LDA predicts that In<sub>4</sub>As (P-3m1) has a density of states within about 0.2 eV of the Fermi level of 0.439 states/eV per atom.
WC gives CuAg<sub>7</sub> (Fm-3m) a density of states within about 0.2 eV of the Fermi level of 0.293 states/eV per atom.
PBEsol+SOC predicts that NpOSe (P4/nmm) (+2.4% uniaxial strain along [100], other dimensions held) (remark: doubtful) has a density of states within about 0.2 eV of the Fermi level of 1.506 states/eV per atom.
OFR2 predicts that MgPb<sub>3</sub>O (Pm-3m) (remark: doubtful) has a density of states within about 0.2 eV of the Fermi level of 0.396 states/eV per atom.
LDA (VWN) gives Sn<sub>3</sub>NiRu<sub>2</sub>La<sub>3</sub> (P-62m) a density of states within about 0.2 eV of the Fermi level of 0.662 states/eV per atom.
r2SCAN+rVV10 gives ordered Sr<sub>0.5</sub>Ca<sub>0.5</sub>P<sub>2</sub> (C2) (P = 3 GPa) (remark: doubtful: the k-mesh, or the interpolation on it, may be too coarse) a density of states within about 0.2 eV of the Fermi level of 0.233 states/eV per atom.
vdW-DF3-opt1 gives AgTi<sub>2</sub> (I4/mmm) a density of states within about 0.2 eV of the Fermi level of 0.747 states/eV per atom and a mean Fermi velocity of 3.262 10⁵ m/s.
r²SCAN predicts that WZrSe<sub>2</sub>Te<sub>2</sub> (P-3m1) has a density of states within about 0.2 eV of the Fermi level of 0.437 states/eV per atom.